First-principles data

According to PBEsol on HSE06 geometries, the model's only In atom bonded to four O in the amorphous In3GaZn2O8 in a stack of amorphous In3GaZn2O8 with an amorphous Al2O3 overlayer (remark: atoms' shifts narrowly missed their lab check; one small model of the interface) has an initial-state In 3d binding-energy shift (relative to the mean line inside the amorphous In3GaZn2O8) of 0.54 eV.
According to PBEsol on HSE06 geometries, the model's only In atom bonded to four O in the amorphous InGaZnO4 in a stack of amorphous InGaZnO4 with an amorphous HfO2 overlayer (remark: atoms' shifts narrowly missed their lab check; one small model of the interface) has an initial-state In 3d binding-energy shift (relative to the mean line inside the amorphous InGaZnO4) of 0.21 eV.